DFT results

crystal	symmetry	system	theory	remark	result	measured
(010) InGaAlAs3 surface	Imm2	10.4 Å thick	DFT-PBEsol	-	CBM depth below vacuum 4.3 eV	-
(11-20) ordered Mg0.5Zn0.5S0.5Se0.5 surface	P3m1	6.0 Å thick	revPBE+D3(BJ)	-	CBM depth below vacuum 3.2 eV	-
Si	-	substitutional indium impurity (In_Si), substituted fraction x = 1/32	DFT-PBE	-	calculated largest eigenvalue gap in the neighborhood of the Fermi level 0.456 eV; calculated electronic gap between occupied and empty levels 0.000 eV	undoped Si (adamantine, Fd-3m): band gap = 1.12 eV (300 K)
Sn2GeSSe5	Cm	-	r²SCAN+D3(BJ)	-	average interlayer distance d 6.174 Å	-
zircon-type ThGeO4	-	-	MACE-MPA-0 (machine-learned potential)	-	C44 50.05 GPa; Poisson's ratio (Hill) 0.337; polycrystalline longitudinal sound velocity 5.638 km/s; vt (polycrystal) 2.798 km/s; ΘD (elastic) 382.1 K	-
Zn2PCl	P3m1	-	r²SCAN+D4+SOC	-	V/N 22 Å3/atom	-
3C-AlN	-	sulfur atom occupying a nitrogen lattice site (S_N), substituted fraction x = 1/27	DFT-r2SCAN	-	calculated largest eigenvalue gap in the neighborhood of the Fermi level 3.710 eV; calculated electronic gap between occupied and empty levels 0.000 eV	undoped AlN (zincblende, F-43m): band gap = 5.34 eV
ordered Cd0.8Hg0.2Se	Imm2	-	Stillinger-Weber (force field)	-	K0 53 GPa	-
Cd2HgSTe2	Imm2	-	PET-OMat-S+D3(BJ) (machine-learned potential)	-	min. optical phonon freq. at Γ (imag. as negative) 16.93 cm-1	-
Zr3GeO8	I-42m	neutral antisite germanium on the zirconium sublattice (Ge_Zr) (8-fold site), 24-atom supercell	DFT-PBE	-	calculated largest eigenvalue gap in the neighborhood of the Fermi level 2.097 eV; calculated electronic gap between occupied and empty levels 2.097 eV	-
stishovite (SiO2)	P42/mnm	neutral Si vacancy, 24-atom cell, O-rich	revPBE+D3(BJ)	doubtful: it includes the strain energy of another functional's geometry	formation energy E_f 6.0 eV	-
LaAu	Cmcm	-	DFT-PBE	-	N(E) within ~0.2 eV of EF 0.712 states/eV per atom; average Fermi velocity 4.403 10⁵ m/s	-